1. MoNSiW (Pmm2), +1% uniaxial strain along [010]: PBE longest distance from Mo to its first shell of neighbours 2.190 Å, mean transverse strain -0.256 %
2. Mo₃NbSe₈ (Pmm2), -1.5% biaxial strain in the (001) plane: r²SCAN+D3(BJ) longest distance from Mo to its first shell of neighbours 2.538 Å, strain normal to the (001) plane 0.512 %
3. AgMo (Cmmm), -0.8% biaxial strain in the (001) plane: PBEsol longest distance from Mo to its first shell of neighbours 3.375 Å, strain normal to the (001) plane 0.720 %
4. MoV3O8 (Cm), at 6 GPa: r2SCAN longest distance from Mo to its first shell of neighbours 2.152 Å, change in volume -2.974 %
5. NbW2MoSi8 (P2/m), -0.5% biaxial strain in the (010) plane: LDA longest distance from Mo to its first shell of neighbours 2.610 Å, strain normal to the (010) plane 0.361 %
6. Mo₃NbS₇Se (Pm), +1.5% biaxial strain in the (001) plane: r²SCAN+D3(BJ) longest distance from Mo to its first shell of neighbours 2.543 Å, strain normal to the (001) plane -0.494 %
7. Mo₃S₈W (Imm2): PBE+D3(BJ) longest distance from Mo to its first shell of neighbours 2.406 Å
8. MoSi₆VZr (P2), +0.8% biaxial strain in the (001) plane: PBEsol longest distance from Mo to its first shell of neighbours 2.776 Å, strain normal to the (001) plane -0.385 %
9. molybdenum dioxydibromide, 2D sheet: PBE (remark: doubtful) longest distance from Mo to its first shell of neighbours 1.754 Å
10. TaMo (Cmmm), +1.5% biaxial strain in the (100) plane: PBE longest distance from Mo to its first shell of neighbours 2.855 Å, strain normal to the (100) plane -1.260 %
11. LiMoO₅P (Pnma), +0.5% biaxial strain in the (100) plane: LDA longest distance from Mo to its first shell of neighbours 2.103 Å, strain normal to the (100) plane -0.185 %
12. MoSeTe (P2₁/m), +0.8% biaxial strain in the (001) plane: PBE+D3(BJ) longest distance from Mo to its first shell of neighbours 2.833 Å, strain normal to the (001) plane -1.206 %